## Mg2Cd2TeSe3 (Cm)
HSE06 results
calculated least direct gap: 1.99 eV

## RuB4(100) slab (Pmmn)
r2SCAN results
work function: 5.04 eV

## Ag2CdGeSe4 (Pna2_1)
G0W0@r2SCAN results
complexity factor of the electrons by G0W0: 0.9
electron mass by G0W0, in the lightest direction: 0.11 mₑ
electron mass by G0W0, in the heaviest direction: 0.12 mₑ
assured complexity factor of the electrons by G0W0: 0.9
assured density-of-states mass of the electrons by G0W0: 0.11 mₑ

## LaMg5Ga2(010) slab (Immm)
r2SCAN results
work function: 3.22 eV